First-principles data

formula & symmetry & system & method & remark & result \\
\hline
lutetium-doped wurtzite GaN (16.7% of cation sites) & - & (0001) growth plane, 0% biaxial strain, disorder represented by a single quasi-random Ga40Lu8N48 supercell & r2SCAN meta-GGA & not checked against measurements & piezoelectrically stiffened longitudinal sound velocity along the c axis 6.67 km s⁻¹ \\
cubic Ge & Fd-3m & uniaxial strain εzz, z ⊥ (110), εxx = εyy = εxy = 0 & r2SCAN meta-GGA & - & minimum phonon frequency over q-points commensurate with a small supercell at a tensile strain of 21% (excluding acoustic modes at Γ, imaginary given as negative) 2.00 THz \\
α-CaF2 & - & vacancy on the Ca sublattice, in the q = -2 charge state & r2SCAN meta-GGA & - & mean Bader charge per atom for 8 F atoms lying 2.6 Å from the defect center -0.83 e; mean Bader charge per atom for 8 Ca atoms lying 3.8 Å from the defect center 1.69 e \\
clean Ge(001)-(2×1) surface & - & neutral Sb atom on Ge's site, 1.28 nm² slab cell & r2SCAN+rVV10 & this method missed its lab check & E_seg, 9th → 1st (outermost) layer (negative if favorable) -1.22 eV; E(layer 2) − E(layer 9) -0.60 eV; segregation energy from the ninth to the third atomic layer (between the dimer rows), negative if favourable -0.42 eV; layer-9-to-layer-3 segregation energy, beneath-dimer-row position, negative values favour segregation -0.37 eV; layer-9-to-layer-4 segregation energy, inter-row position, negative values favour segregation -0.36 eV; segregation energy from the ninth to the fourth atomic layer (under a dimer row), negative if favourable -0.32 eV \\
substitutional C on the B site next to V_N in suspended monolayer h-BN & - & - & HSE06 hybrid DFT & such values missed their lab check & transition level ε(+/2+) measured from the VBM -0.73 eV; (+2/+1) charge transition level relative to the vacuum level -7.30 eV; transition level ε(0/+) measured from the VBM 1.66 eV; (+1/0) charge transition level relative to the vacuum level -4.91 eV; transition level ε(−/0) measured from the VBM 5.26 eV; (0/-1) charge transition level relative to the vacuum level -1.31 eV \\
decomposition of adsorbed SiCl(CH3)2 to adsorbed SiClCH3 and adsorbed CH3 on the Ni(111) surface & - & - & harmonic transition-state theory on r2SCAN+rVV10//rev-vdW-DF2 & the same calculation in rev-vdW-DF2 missed its lab check on barriers & log₁₀ of the forward rate constant kf (s⁻¹) at 200 °C 7.2; log₁₀ of the forward rate constant kf (s⁻¹) at 300 °C 8.1; log₁₀ of the forward rate constant kf (s⁻¹) at 400 °C 8.7; log10 of the reverse reaction rate per site in s⁻¹ at unit coverages and 300 °C 6.8 \\
tetragonal YCoIn5 & P4/mmm & r2SCAN-optimized geometry & HSE06 + Boltzmann transport with a constant relaxation time & the same calculation in r2SCAN missed its lab check on Hall coefficients for a constant mean free path & ordinary RH (B ∥ a, B → 0, 295 K) 1.79 ×10⁻¹⁰ m³/C; RH (ordinary, B → 0, B ∥ c, T = 295 K, negative if electron-like) -3.72 ×10⁻¹⁰ m³/C; ordinary ⟨RH⟩ (295 K, B → 0, orientation average) -0.047 ×10⁻¹⁰ m³/C \\
TiN(111), with a full layer of NH in the places of the next N versus amorphous HfO2 with 6.7 OH per nm² & - & initial uptake of MoO2Cl2 with no inhibitor, 10 Pa precursor partial pressure & transition-state theory on r2SCAN+rVV10 (no better than guessing on published processes) & this method missed its lab check on sticking probabilities; first steps on ideal surfaces, not a film's selectivity; one patch of a glass that a learned potential made; the limits are for a further step that takes 1 s or no time; this approach missed its lab check on selectivity & lower limit of log10 of the uptake rate on NH-covered TiN over that on HfO2 (250 °C) -4.4; lower limit of log10 of the uptake rate on NH-covered TiN over that on HfO2 (400 °C) -5.6; lower limit of log10 of the uptake rate on NH-covered TiN over that on HfO2 (550 °C) -5.3; upper limit of log10 of the uptake rate on NH-covered TiN over that on HfO2 (250 °C) -0.4; upper limit of log10 of the uptake rate on NH-covered TiN over that on HfO2 (400 °C) -1.0; upper limit of log10 of the uptake rate on NH-covered TiN over that on HfO2 (550 °C) -1.5 \\
amorphous InGaZnO4 & - & In atom (neighbours O at 2.15, 2.17, 2.18, 2.21, 2.23 and 2.24 Å; nearest metal Zn at 3.07 Å; 6.02 Å from the defect) at an O vacancy holding one H (charge 0; as H on metal; the missing O was bonded to 2 In, 1 Ga and 1 Zn; nearest metals Ga at 2.1 Å, In at 2.2 Å, Zn at 2.3 Å, In at 2.3 Å and Zn at 3.3 Å) & LAK on r2SCAN geometries & a learned potential made the glass; the structure isn't a minimum in HSE06; it may ionize in a larger cell; this form is never the stable one in HSE06 & integrated s spin density within the atom's PAW sphere 0.003 electrons; p-electron spin moment of the atom within its PAW sphere 0.001 electrons; d contribution to the atomic spin moment inside the PAW sphere 0.000 electrons \\
clean RuAl(110) slab & - & surface Al atom (bonded to 6 Ru and 4 Al, and to Ru of the adsorbate; level with the adsorbate-free surface's top heavy atom; one of 2 alike) beside reacted RuCp2 (split into C10H9Ru (on Al and Ru) and H (on Ru)), at a coverage of 1.00/nm² & r2SCAN+rVV10 & other products may be lower & minimum Al–Ru bond length 2.54 Å; largest bond length d(Al–Ru) 2.64 Å; shortest Al-Al bond distance 2.91 Å; longest Al–Al bond 2.99 Å; bond length between surface Al and adsorbate Ru 2.62 Å \\
amorphous phase of In-Ga-Zn-O with 2:1:2 cation stoichiometry & - & O atom (neighbours Ga at 1.80 Å (which has 4 O), Zn at 2.04 Å (5 O), In at 2.07 Å (6 O); 2.8 Å from the defect) at interstitial H (charge -1; as H on metal; nearest metals Zn at 1.7 Å, In at 1.8 Å, In at 2.4 Å, In at 3.1 Å and Zn at 3.6 Å) & LAK ΔSCF on r2SCAN geometries & not checked against measurements; a learned potential made the glass; usually not the lowest form at this charge; without the cell's charged background, about 0.2 eV higher per unit of positive charge & O 1s binding energy relative to the average for oxygen in the defect-free film -0.86 eV \\
cubic CoAl & Pm-3m & freestanding 2.4 nm thick membrane with (110) surface orientation, made, 12-atomic-layer film with current flowing along [001] at 300 K & DFT (PBEsol) & not checked against measurements & ballistic conductance per unit width at E − EF = -0.2 eV 17.9 G₀/nm; ballistic conductance per unit width at E − EF = -0.1 eV 16.5 G₀/nm; ballistic conductance per unit width at E − EF = +0.1 eV 18.2 G₀/nm; ballistic conductance per unit width at E − EF = +0.2 eV 21.8 G₀/nm \\
an adlayer of CHC on Mo(110) & - & 1.12 nm² cell & RPBE//rev-vdW-DF2 & - & E_f per adsorbate at 6.2 nm⁻² (average, referenced to CH4(g) and H2(g)) 2.11 eV; E_f per adsorbate at 7.1 nm⁻² (average, referenced to CH4(g) and H2(g)) 2.23 eV \\
cubic TaC & Fm-3m & oxygen trapped by the carbon vacancy & RPBE on rescaled r2SCAN geometries & not checked against measurements & base-10 logarithm of the number of vacancies per host atom needed to bind half of the oxygen atoms at 100 °C -64.1; base-10 logarithm of the number of vacancies per host atom needed to bind half of the oxygen atoms at 400 °C -35.7; base-10 logarithm of the number of vacancies per host atom needed to bind half of the oxygen atoms at 800 °C -22.5 \\
GeH2(SiH3)-SiH3 + HF2⁻ + NH4⁺ reaction (aqueous, Ge-Si cleavage, SiGe cluster model) & - & direct mechanism with no adduct intermediate, 3 additional explicit waters, preformed etchant complex at 1 mol/L & LC-ωPBE-D3(BJ)/SMD//B3LYP-D4 & this method missed its lab check; ωB97M-V's barriers for Ge and SiGe are far above those from measured etch rates & ΔG‡ at 25 °C (maximum rise in G from the reactants or any prior minimum) 175.3 kJ mol⁻¹; log10 of the Eyring rate constant per bond (s⁻¹) at 25 °C and 1 M preassociated etchant -17.9 \\
CNH adsorbed on CoSi(100) exposing both Co and Si atoms & - & - & r2SCAN+rVV10//rev-vdW-DF2 & the same calculation in rev-vdW-DF2 missed its lab check; the slab's lower magnetic state isn't used & formation energy referenced to gas-phase CH4, NH3 and H2 1.89 eV \\